Within r2SCAN on HSE06 geometries, a titanium substitutional on boron in zinc-blende boron nitride (charge 0, spin 1/2, about D2d symmetry, nucleus: B with 4 N at 1.55 to 1.57 Å, 4.44 Å from the atom with the most spin, mean of 8 alike) is found to have a ¹¹B nuclear quadrupole coupling eQV_zz/h of -0.12 MHz and a spin density integrated over the atom's Voronoi cell of 0.000 electrons.
Within hybrid DFT (HSE06), a scandium substitutional on silicon adjacent to a boron substitutional on carbon in 4H-silicon carbide (4H polytype, charge -1, spin 1/2, on the hexagonal site of C and the quasi-cubic site of Si, about Cs symmetry, nucleus: B with 3 Si at 1.90 to 1.91 Å and 1 Sc at 2.15 Å, part of the defect and with the most spin) is found to have a ¹¹B nuclear quadrupole coupling eQV_zz/h of 2.03 MHz, an asymmetry parameter η of 0.07, a spin density integrated over the atom's Voronoi cell of 0.552 electrons, a PAW-sphere s spin population of the atom of 0.021 electrons and an atomic p spin population ρp (PAW sphere) of 0.296 electrons.